When rhombohedral BiGeTe3 (R-3) is calculated with r²SCAN+rVV10, the bulk modulus is 24 GPa.
When orthorhombic ScCdYTe4 (Imma) is calculated with r²SCAN+rVV10, the shear modulus is 15 GPa and the Young's modulus is 41 GPa.